First-principles data

Task: estimate the BLYP result for Cl1 Cs1 F1 Rb1 (110) (P4mm) (slab thickness = 12.6 Å) (remark: doubtful: it includes the strain energy of another functional's geometry).
Answer: surface energy 0.05 J/m2

Q: What does MACE-MPA-0 (machine-learned potential) give for the (100) surface of β-Ga2O3 (C2/m) (6.0 Å film)?
A: The surface energy is 0.39 J/m2.

Task: estimate the MACE-MPA-0 (machine-learned potential) result for Ag2 Bi1 In1 Li4 (11-20) (R3m) (slab thickness = 9.3 Å).
Answer: surface energy 0.52 J/m2

Task: estimate the DFT-PBE result for Nb1 Ru3 Ta2 (110) (P4/mmm) (slab thickness = 8.6 Å) (remark: doubtful: it includes the strain energy of another functional's geometry).
Answer: surface energy 2.35 J/m2

Task: estimate the PW91 result for B2 MgRh (110) (slab thickness = 6.5 Å) (remark: doubtful: it includes the strain energy of another functional's geometry).
Answer: surface energy 1.56 J/m2

Q: What does BLYP give for FeB-type titanium monosilicide (001) (slab thickness = 9.9 Å) (remark: doubtful: it includes the strain energy of another functional's geometry)?
A: The surface energy is 1.91 J/m2.

Q: What does DFT-PBE give for Fe1 Ni1 Si2 (100) (P2₁) (slab thickness = 13.4 Å) (remark: doubtful)?
A: The surface energy is 1.59 J/m2.

Q: What does PET-MAD-S 1.6 (machine-learned potential) give for Ga1 In1 P1 Sb1 (11-20) (P3m1) (slab thickness = 4.2 Å)?
A: The surface energy is 0.30 J/m2.

Q: What does PET-OMat-S (machine-learned potential) give for CsCl-type iron monoaluminide (110) (slab thickness = 4.0 Å)?
A: The surface energy is 1.66 J/m2.

Q: What does DFT-PBE give for the (10-10) surface of Li2SnF6 (P-31m) (8.7 Å film)?
A: The surface energy is 0.24 J/m2.

Q: What does PET-OMAD-S (machine-learned potential) give for delafossite CuRhO₂ (10-10) (slab thickness = 4.4 Å)?
A: The surface energy is 1.10 J/m2.

Task: estimate the revPBE result for Mg3 Sc1 (111) (Pm-3m) (slab thickness = 5.2 Å) (remark: doubtful: it includes the strain energy of another functional's geometry).
Answer: surface energy 0.78 J/m2

Task: estimate the DFT (r2SCAN) result for a (010) slab of ferroselite (iron diselenide) (slab thickness = 17.4 Å) (remark: doubtful).
Answer: surface energy 1.11 J/m2

Task: estimate the optB88-vdW result for the (100) surface of VIr3 (I4/mmm) (7.6 Å film) (remark: doubtful: it includes the strain energy of another functional's geometry).
Answer: surface energy 3.48 J/m2

Q: What does DFT-PBE give for the (11-20) surface of 15R-ZnS (R3m) (5.8 Å film)?
A: The surface energy is 0.43 J/m2.

Q: What does PET-MAD-S 1.6 (machine-learned potential) give for H6 K1 Rb2 Sc1 (110) (Fm-3m) (slab thickness = 9.7 Å)?
A: The surface energy is 0.40 J/m2.

Q: What does PET-OMat-S (machine-learned potential) give for C2 Hf1 Ti1 (10-10) (R-3m) (slab thickness = 4.6 Å)?
A: The surface energy is 3.69 J/m2.

Task: estimate the DFT-PBE result for Al2 Ni1 Ta1 (100) (I-4m2) (slab thickness = 7.6 Å).
Answer: surface energy 1.85 J/m2

Task: estimate the WC result for NiAs-type nickel bismuthide (11-20) (slab thickness = 8.2 Å) (remark: doubtful: it includes the strain energy of another functional's geometry).
Answer: surface energy 0.91 J/m2

Task: estimate the DFT-PBEsol result for the (010) surface of Sc3In2GaN6 (C2/m) (4.8 Å film).
Answer: surface energy 2.26 J/m2

Task: estimate the DFT-PBEsol result for marcasite-type nickel diarsenide (010) (slab thickness = 8.6 Å).
Answer: surface energy 1.13 J/m2

Q: What does DFT-PBE give for the (11-20) surface of LiBC (P63/mmc) (8.2 Å film)?
A: The surface energy is 2.73 J/m2.

Task: estimate the PET-OMat-S (machine-learned potential) result for molybdenum (111) (Im-3m) (slab thickness = 6.4 Å).
Answer: surface energy 3.04 J/m2
In experiments on Mo (Im-3m), the mean surface energy is 1.96 J/m² (at melting point).

Q: What does revPBE+U give for zinc-blende copper(I) bromide (110) (slab thickness = 7.9 Å) (remark: doubtful: it includes the strain energy of another functional's geometry)?
A: The surface energy is 0.09 J/m2.

Task: estimate the DFT-PBEsol result for Mo1 Ta1 W2 (010) (Cmm2) (slab thickness = 9.0 Å).
Answer: surface energy 3.22 J/m2

Q: What does DFT-PBE give for hcp cobalt (0001) (slab thickness = 11.9 Å) (remark: doubtful: it includes the strain energy of another functional's geometry)?
A: The surface energy is 2.11 J/m2.
In experiments on Co (β (HCP), P63/mmc), the mean surface energy is 2.1 J/m².

Task: estimate the PET-OMat-S (machine-learned potential) result for C54 titanium disilicide (010) (slab thickness = 4.1 Å).
Answer: surface energy 1.89 J/m2

Q: What does DFT-PBEsol give for Al4 Ge1 O8 (001) (C2/m) (slab thickness = 15.1 Å)?
A: The surface energy is 1.65 J/m2.

Q: What does EAM (force field) give for the (110) surface of Fe2PtNi (Pmmm) (8.5 Å film)?
A: The surface energy is 2.13 J/m2.

Q: What does DFT-PBEsol give for the (10-11) surface of Ta2NbC3 (P-62m) (7.5 Å film)?
A: The surface energy is 2.44 J/m2.

Task: estimate the DFT-PBEsol result for L12 TiCo₃ (111) (slab thickness = 4.1 Å).
Answer: surface energy 2.61 J/m2

Task: estimate the r2SCAN+D3(BJ) result for Hg1 Mg1 Se2 (11-20) (R3m) (slab thickness = 10.7 Å) (remark: doubtful: it includes the strain energy of another functional's geometry).
Answer: surface energy 0.47 J/m2